Calculated properties

| Formula | Space group | Functional | Result |
|---|---|---|---|
| ZnCoY2 | P4/mmm | r2SCAN | ⟨ε2^inter⟩ (800–2500 nm) 28 |
| CrO3 | C2/c | r2SCAN+SOC | hole-band spin splitting 0.00 meV; valence-band spin-splitting strength αv 0.00 eV Å; spin splitting of the conduction band 0.00 meV; spin-splitting coefficient αCB 0.00 eV Å |